LAK on r2SCAN geometries predicts that an O atom (bonded to 2 In and 2 Zn at 1.96 to 2.19 Å) in a-InZnO (In:Zn = 1:1) (defect-free, quenched sample 7) (remark: such values missed their lab check; a learned potential made the glass) has a quadrupole coupling C_Q of ¹⁷O of -2.26 MHz.
DFT-r2SCAN gives an O atom (bonded to 2 In and 2 Zn; 3.08 Å from the defect) at an O vacancy holding one H (charge +1; as H on metal; the missing O was bonded to 2 In and 2 Zn; nearest metals In at 1.8 Å, In at 2.1 Å, Zn at 2.4 Å, Zn at 2.7 Å and Zn at 2.9 Å) in a-InGaZnO (In:Ga:Zn = 5:1:6) (remark: such values missed their lab check; a learned potential made the glass; includes a lasting rearrangement of the glass) a quadrupole coupling C_Q of ¹⁷O of -2.41 MHz and a field-gradient asymmetry η of 0.79.
DFT-r2SCAN predicts that an O atom (bonded to 4 Zn; 2.99 Å from the defect) at an O vacancy holding two H (charge +2; as one H on metal and a hydroxyl; the missing O was bonded to 4 Zn; nearest metals Zn at 1.9 Å, Zn at 2.0 Å, Zn at 2.4 Å, Zn at 2.7 Å and Zn at 3.5 Å) in a-GaZnO (Ga:Zn = 1:5) (remark: such values missed their lab check; a learned potential made the glass) has a quadrupole coupling C_Q of ¹⁷O of -1.95 MHz and a field-gradient asymmetry η of 0.32.
HSE06 on r2SCAN geometries predicts that an O atom (bonded to 3 In and 1 Ga; 3.70 Å from the defect) at interstitial H (charge -1; as H on metal; nearest metals In at 1.8 Å, In at 2.2 Å, In at 2.8 Å, Ga at 3.6 Å and In at 3.6 Å) in amorphous In-Ga-Zn oxide (In:Ga:Zn = 3:1:1) (remark: such values missed their lab check; a learned potential made the glass; the structure isn't a minimum in HSE06; usually not the lowest form at this charge; includes a lasting rearrangement of the glass) has a quadrupole coupling C_Q of ¹⁷O of 4.96 MHz.
LAK on r2SCAN geometries predicts that an O atom (bonded to 3 In; to 3 In and 1 Zn without the defect; 3.74 Å from the defect) at an O vacancy (charge +2; the missing O was bonded to 1 In and 2 Zn; nearest metals In at 2.2 Å, Zn at 2.3 Å, Zn at 2.5 Å, In at 3.2 Å and In at 3.7 Å) in a-InZnO (In:Zn = 5:1) (remark: such values missed their lab check; a learned potential made the glass) has a quadrupole coupling C_Q of ¹⁷O of 4.96 MHz.
LAK on r2SCAN geometries gives an O atom (bonded to 2 Ga and 1 Zn; 2.66 Å from the defect) at an O vacancy (charge 0; the missing O was bonded to 2 Ga and 1 Zn; nearest metals Zn at 1.3 Å, Ga at 1.6 Å, Ga at 2.8 Å, Ga at 3.2 Å and Ga at 3.5 Å) in a-GaZnO (Ga:Zn = 2:1) (remark: such values missed their lab check; a learned potential made the glass; includes a lasting rearrangement of the glass) a quadrupole coupling C_Q of ¹⁷O of 3.85 MHz.
HSE06 on r2SCAN geometries gives an O atom (bonded to 2 In and 1 Zn; 2.66 Å from the defect) at interstitial H (charge +1; as a hydroxyl; nearest metals In at 2.6 Å, In at 2.6 Å, In at 2.6 Å, In at 2.7 Å and Zn at 2.8 Å) in a-InZnO (In:Zn = 2:1) (remark: such values missed their lab check; a learned potential made the glass; includes a lasting rearrangement of the glass) a quadrupole coupling C_Q of ¹⁷O of 5.48 MHz.
HSE06 on r2SCAN geometries predicts that an O atom (bonded to 4 Zn; 2.48 Å from the defect) at an O vacancy (charge +2; the missing O was bonded to 4 Zn; nearest metals Zn at 1.9 Å, Zn at 2.1 Å, Zn at 2.4 Å, Zn at 3.0 Å and Zn at 3.3 Å) in a-GaZnO (Ga:Zn = 1:2) (remark: such values missed their lab check; a learned potential made the glass) has a quadrupole coupling C_Q of ¹⁷O of -1.74 MHz.